## Sc$_{3}$Sb$_{2}$Te [No. 15]
MACE-MPA-0 (machine-learned potential) results
average volume per atom: 25.7 Å3/atom

## Mg3CdZn3O7 [R3m], -1.2% biaxial strain in the (0001) plane
DFT-PBEsol results
average volume per atom: 12.2 Å3/atom

## Zn$_{4}$CuRu$_{3}$ [No. 63]
PET-OMat-S (machine-learned potential) results
average volume per atom: 13.7 Å3/atom

## Pd$_{2}$Ni$_{2}$Co [No. 139]
EAM (force field) results
average volume per atom: 12.7 Å3/atom